## Al2(HPO3)3·4H2O in P2_1, no. 4
DFT (r2SCAN) results
bulk modulus: 35 GPa

## CaB6O10 in P2_1/c, no. 14
DFT (r2SCAN) results
electron mass (at 10° from [10−1]): 0.59 m_e
electron mass (along b): 0.67 m_e
electron mass (at 14° from [101]): 0.75 m_e

## ScYRb2Se4 in P2/m, no. 10
r²SCAN+rVV10 results
mean electron mass: 0.73 m_e

## PtRh3Mn4 in R-3m, no. 166
DFT (r2SCAN) results
energy of formation: -0.52 eV/atom